DFT-r2SCAN predicts that cubic K₄Pa₃NpO₁₂ (Im3̄m) has a largest sphere-integrated spin magnetic moment of 1.84 μ_B. r2SCAN+rVV10 predicts that Cu2TcBr6 (R-3) has a largest sphere-integrated spin magnetic moment of 2.07 μ_B. DFT-r2SCAN predicts that Rb2Mo(IO3)6 (R-3) has a largest sphere-integrated spin magnetic moment of 1.01 μ_B. r2SCAN+U predicts that Cu3(OH)2F4 (P21/c) has a largest sphere-integrated spin magnetic moment of 0.77 μ_B, an average spin splitting in the highest 1 eV of occupied states of 0.043 eV and an average spin splitting within 1 eV above the conduction band minimum of 0.012 eV. r2SCAN+U+rVV10 predicts that monoclinic CsTiI₃ (C2/c) has a largest sphere-integrated spin magnetic moment of 1.66 μ_B and an energy by which the best altermagnetic configuration is favored over the best non-altermagnetic one of -1.1 meV per magnetic atom. r2SCAN+rVV10 gives KVS2 (C2/c) a largest sphere-integrated spin magnetic moment of 1.41 μ_B. DFT-r2SCAN predicts that orthorhombic NbCr₂Pt₈ (Immm) has a largest sphere-integrated spin magnetic moment of 2.98 μ_B. DFT-r2SCAN gives tetragonal Li₂EuGeS₄ (I4̄2m) a largest sphere-integrated spin magnetic moment of 6.87 μ_B. DFT-r2SCAN predicts that cubic NpSi₃ (Pm3̄m) has a largest sphere-integrated spin magnetic moment of 3.07 μ_B. DFT-r2SCAN predicts that Zr2MnAl3 (R-3m) has a largest sphere-integrated spin magnetic moment of 3.43 μ_B. DFT-r2SCAN gives tetragonal V₄Ni₅ (I4/mmm) a largest sphere-integrated spin magnetic moment of 0.62 μ_B. DFT-r2SCAN predicts that orthorhombic Sc₁₁Co₄Al₉ (Cmmm) has a largest sphere-integrated spin magnetic moment of 0.86 μ_B and an energy by which the best altermagnetic configuration is favored over the best non-altermagnetic one of -6.6 meV per magnetic atom. r2SCAN+U+rVV10 gives trigonal TlBiVCl₆ (P3̄1c) a largest sphere-integrated spin magnetic moment of 2.50 μ_B. r2SCAN+rVV10 gives tetragonal Cs₂RuBr₅Cl (I4mm) a largest sphere-integrated spin magnetic moment of 1.36 μ_B. r2SCAN+rVV10 predicts that rhombohedral TlAmS₂ (R3̄m) has a largest sphere-integrated spin magnetic moment of 5.89 μ_B. r2SCAN+U predicts that monoclinic CuIn₂F₈ (C2/m) has a largest sphere-integrated spin magnetic moment of 0.82 μ_B.